vacuum-separated ZrO$_2$ (011) slab containing 3 cation planes and constructed from the antipolar orthorhombic structure (space group Pbca), pristine surface, indexed using lattice parameters 10.1, 5.3 and 5.1 Å / PBEsol on r2SCAN+rVV10 geometries (remark: not checked against measurements; the film left that phase as it relaxed, and what it became depends on the search) / surface excess energy per unit area relative to the parent crystal, averaged over both sides: 1.368 J m-2 / energy above the bulk monoclinic (P21/c) polymorph: 1089.4 meV per cation / size of the vacuum-level shift from one face to the other: 0.01 eV
unsupported (001) nanosheet comprising 6 cationic layers of orthorhombic Pca21-HfO$_2$, c as polar axis, both surfaces F-substituted, each with 1 × (2 F for one O) per 26 Å², P+ and P− faces as cut / one-shot HSE06 on r2SCAN+rVV10 orbitals and geometries (remark: not checked against measurements; the film left that phase as it relaxed, and what it became depends on the search) / area-normalized excess energy ΔE/2A (average of both faces, relative to the crystal and free HF and H$_2$O at 0 K): -0.048 J m-2 / energy with respect to the bulk monoclinic (P21/c) phase and isolated HF and H$_2$O molecules at 0 K: 58.8 meV per cation